* 180° domain wall on the (010) plane of Pca2_1 Hf0.750Ce0.250O2, tetragonal component conserved, polar layers matched across the boundary, one sample of random alloy disorder on 216 sites: HSE06 on r2SCAN+rVV10 geometries (remark: not checked against measurements; the walls aren't all flat) EDW 94 mJ/m²
* 180° domain wall on the (010) plane of Pca2_1 HfO2, tetragonal distortion flipped, polar layers in registry (local Pbca), strain perpendicular to P of +1.5% along a, 0% along b: HSE06 on r2SCAN+rVV10 geometries (remark: not checked against measurements) EDW 1.1 mJ/m²